With r²SCAN+rVV10, we obtain for a top Al atom (originally bonded to 5 F) carrying 3 HCOO (the surface has 3 F fewer) on (11-20) face of alpha-AlF3 (1.39 nm² supercell) (remark: a state may be metastable) an atoms-in-molecules (AIM) Bader charge of Al of 2.64 e, a sum of the Bader charges of the ligands of -2.56 e, an outward relaxation of the Al atom of 0.12 Å, a shortest bond length between the Al atom and the surface of 1.80 Å and a number of remaining Al–surface bonds of 3.